1. Mo1 Ti4 in I4/m, #87: SevenNet-l3i5 (machine-learned potential) formation energy from the elements -0.08 eV atom⁻¹
2. F1 H2 Li3 in P$\bar{3}$m1, #164: r2SCAN meta-GGA formation energy from the elements -1.36 eV atom⁻¹
3. Ag2HgSiS2Se2 in C2: r2SCAN meta-GGA min. optical phonon freq. at Γ (imag. as negative) 22.81 cm-1
4. Ir2Ni2GeSi in P4mm: GGA-PBEsol bulk modulus 248 GPa
5. Bi4 Gd3 La1 Y4 in C2/m, #12: GGA-PBEsol DOS near E$_{F}$ (about ±0.4 eV) 1.102 states/eV per atom, spin polarization near the Fermi level -18.52 %, Voigt–Reuss–Hill shear modulus 33.74 GPa, E$_{Hill}$ 85.18 GPa, highest Gamma-point phonon wavenumber of the calculated cell 143.0 cm-1, highest spin moment of any atom 7.360 Bohr magnetons
6. Cu1 Ni2 Si1 in P4/mmm, #123: MACE-MPA-0 (machine-learned potential) Debye temperature from elastic constants 465.1 K
7. Ga2 S1 Se2 in Cc, #9: PET-OMAD-S+D3(BJ) (machine-learned potential) Voigt–Reuss–Hill shear modulus 26.51 GPa, E$_{Hill}$ 64.98 GPa, Poisson's ratio ν$_{H}$ in the Hill approximation 0.226, polycrystalline longitudinal elastic wave velocity v$_{l}$ 3.905 km s⁻¹, speed of sound (shear waves, polycrystal) 2.325 km s⁻¹, Debye temperature from elastic constants 272.2 K
8. La1 Mg1 in Cmcm, #63: SG4 formation energy from the elements 0.08 eV atom⁻¹; vs measured: La1 Mg1 (Pm-3m): formation enthalpy -4.3 kcal/mol (298 K)
9. B4 P3 Sb1 in Amm2, #38, +1.5% axial strain in the [100] direction: GGA-PBEsol strain energy 2.788 meV atom⁻¹, axial stress under uniaxial loading (tensile positive) 4.552 GPa
10. Ge2 Pb3 S3 Se2 in R3m, #160: r2SCAN meta-GGA hole effective mass (harmonic mean over directions) 0.196 m_0
11. B2 N1 P1 in P$\bar{4}$m2, #115, +2.4% biaxial strain in (001), no Poisson relaxation: GFN1-xTB (tight binding) calculated direct gap E$_{g}$,dir 2.938 eV
12. As4 Bi1 Ga3 In2 in I$\bar{4}$m2, #119: SCAN+rVV10 cell volume per atom 26.3 Å³/atom
13. Al2 Nb1 Ru3 in Cmmm, #65: BEEF-vdW DOS near E$_{F}$ (about ±0.2 eV) 0.352 states/eV per atom
14. As1 In4 N1 P2 in P$\bar{4}$m2, #115: CAM-B3LYP calculated VBM–CBM gap 2.83 eV
15. As1 Ge5 Nb3 in C2, #5: HISS DOS near E$_{F}$ (about ±0.2 eV) 0.229 states/eV per atom
16. C1 Ti3 in Cmcm, #63: r2SCAN meta-GGA DOS near E$_{F}$ (about ±0.2 eV) 0.822 states/eV per atom